Crystal, Symmetry, System, Theory, Remark, Result
tetragonal Gd-Ir-Ga compound GdIr2Ga2, I4/mmm, uniaxial strain ∥ [001]: -2%, PBEsol+U, -, density of states within about 0.2 eV of the Fermi level 0.450 states/eV per atom; spin polarisation near the Fermi level -8.96 %; largest spin moment on one atom 6.924 μB
rhombohedral Co-Pt-Al compound CoPt2Al4, R-3m, -1.2% (0001) biaxial strain, HSE06 hybrid DFT, -, "density of states within about 0.2 eV of the Fermi level 0.121 states/eV per atom; energy relative to the unstrained cell 4.387 meV/atom; mean in-plane stress, positive in tension -4.184 GPa"
orthorhombic ordered BaZn2AlSi0.5Ge0.5, Amm2, uniaxial strain ∥ [001]: -2.25%, vdW-DF3-opt2, -, "density of states within about 0.2 eV of the Fermi level 0.387 states/eV per atom; energy relative to the unstrained cell 2.986 meV/atom; uniaxial stress, positive in tension -1.701 GPa"
trigonal Ru-Ni-Al compound Ru2NiAl3, P-3m1, -, vdW-DF3-opt2, -, density of states within about 0.2 eV of the Fermi level 0.238 states/eV per atom
tetragonal Ca-Au-Al compound CaAuAl, P4/nmm, -, DFT-LDA, -, density of states within about 0.2 eV of the Fermi level 0.515 states/eV per atom
orthorhombic Au-Ag-Sn compound Au4AgSn3, Pmm2, -, optB88-vdW, doubtful: it relaxed to a cell whose proportions differ from the given one's by over 8%, density of states within about 0.2 eV of the Fermi level 0.379 states/eV per atom
orthorhombic niobium hafnium carbide (NbHf3C4), Pmmm, -, r2SCAN meta-GGA, -, density of states within about 0.2 eV of the Fermi level 0.198 states/eV per atom
PdZn7, Fm-3m, -, r2SCAN meta-GGA, -, density of states within about 0.2 eV of the Fermi level 0.220 states/eV per atom
trigonal ordered SnSSe0.5Te0.5, P3m1, -, TM, -, density of states within about 0.2 eV of the Fermi level 0.206 states/eV per atom
tetragonal Ta-Ag compound Ta8Ag, I4/mmm, -, DFT (PBEsol), -, density of states within about 0.2 eV of the Fermi level 0.880 states/eV per atom; shear modulus (Hill average) 64.87 GPa; Young's modulus (Hill average) 175.7 GPa; elastic constant C11 253.9 GPa; elastic constant C12 187.3 GPa; elastic constant C13 164.4 GPa
tetragonal Mg-La-Zn compound Mg4LaZn3, P4/mmm, -, DFT-LDA, -, density of states within about 0.2 eV of the Fermi level 0.679 states/eV per atom
orthorhombic Sr-Pt-In compound Sr2Pt2In, Immm, -, SCAN, -, density of states within about 0.2 eV of the Fermi level 0.492 states/eV per atom
orthorhombic molybdenum germanide (MoGe), Cmcm, fixed MoSi cell, DFT-LDA, -, density of states within about 0.2 eV of the Fermi level 0.601 states/eV per atom; mean Fermi velocity 3.579 10⁵ m/s
orthorhombic Mo-Al compound Mo2Al, Cmcm, -, optB86b-vdW, -, density of states within about 0.2 eV of the Fermi level 0.576 states/eV per atom
orthorhombic Ga4AlAs2Bi3, Imm2, -, DFT-LDA, -, density of states within about 0.2 eV of the Fermi level 0.034 states/eV per atom
orthorhombic hafnium niobium nitride (HfNbN2), Pmma, -, HSE06 hybrid DFT, -, density of states within about 0.2 eV of the Fermi level 0.301 states/eV per atom